First-principles data

DD-RSH-CAM run on luzonite Ga3AlAs4 (P-43m), S on As's site, an ordered alloy (remark: this method missed its lab check) finished: highest stable charge = 1 e, lowest stable charge = 0.00 e
HSE run on triclinic ordered GeSe0.75S0.25 (P-1), substitutional phosphorus impurity at the selenium site (P_Se), atomically ordered alloy, substitution at the 2i Wyckoff site, 3 neighbouring Ge atoms, average site–Ge distance 2.56 Å (remark: a charge may not be stable; a further charge may be stable; not checked against measurements) finished: highest stable charge = 1 e, lowest stable charge = -1 e
HSE run on cubic ordered Mg0.125Zn0.875Se (F-43m), substitutional nickel impurity at the magnesium site (Ni_Mg), alloy with an ordered atomic arrangement (remark: this method missed its lab check) finished: highest stable charge = 0.00 e, lowest stable charge = -1 e
HSE run on orthorhombic Sb2Se3 (Pnma), interstitial N (remark: a lower state may be missing; a further charge may be stable; this method missed its lab check) finished: highest stable charge = 3 e, lowest stable charge = -3 e
HSE run on cubic ordered Mg0.25Zn0.75Se (P-43m), substitutional barium impurity at the zinc site (Ba_Zn), alloy with an ordered atomic arrangement (remark: a charge may not be stable; a further charge may be stable) finished: highest stable charge = 1 e, lowest stable charge = 0.00 e
r²SCAN+rVV10 with HSE06 band edges run on cubic ordered In0.75Al0.25As (P-43m), substitutional lithium impurity at the indium site (Li_In), alloy with an ordered atomic arrangement finished: highest stable charge = 0.00 e, lowest stable charge = -2 e
r²SCAN+rVV10 with HSE06 band edges run on tetragonal ordered AlSb0.5As0.5 (P-4m2), substitutional tantalum impurity at the aluminum site (Ta_Al), alloy with an ordered atomic arrangement (remark: a charge may not be stable) finished: highest stable charge = 2 e
DD-RSH-CAM run on zincblende InSb (F-43m), substitutional calcium impurity at the indium site (Ca_In) (remark: a further charge may be stable; this method missed its lab check) finished: highest stable charge = 0.00 e, lowest stable charge = -1 e